Simulation summary

At the DFT (r2SCAN) level, Mg on Hf's site next to Y on Hf's site in monoclinic HfO2 [P21/c] shows a metastable charge-state transition level (-1/-2) referenced to the VBM of 0.96 eV and a metastable charge-state transition level (-2/-3) referenced to the VBM of 0.54 eV.

At the DFT (r2SCAN) level, Ge on Al's site next to Ge on Al's site in α-Al2O3 [R-3c] (remark: some electrons of Ge_Al–Ge_Al(-4) may be the host's own) shows a metastable charge-state transition level (-3/-4) referenced to the VBM of 7.13 eV.

According to DFT (r2SCAN), the complex formed by chlorine replacing oxygen and the fluorine interstitial in monoclinic zirconia [P21/c] has a metastable charge-state transition level (+2/+1) referenced to the VBM of 0.96 eV and a metastable charge-state transition level (+1/0) referenced to the VBM of 0.40 eV.

At the PBE0 level, the complex formed by aluminum replacing hafnium and tungsten replacing hafnium in monoclinic HZO (HfZrO4) [Pc] (ordered alloy phase) (remark: some electrons of Al_Hf–W_Hf(-4) may be the host's own; Al_Hf–W_Hf(-4) may not be converged) shows a metastable charge-state transition level (-3/-4) referenced to the VBM of 5.54 eV.